Crystal & Symmetry & Functional & K$_{0}$ [GPa] \\
\hline
Sc$_{7}$AlN$_{8}$ & Cmmm & PBEsol & 216 \\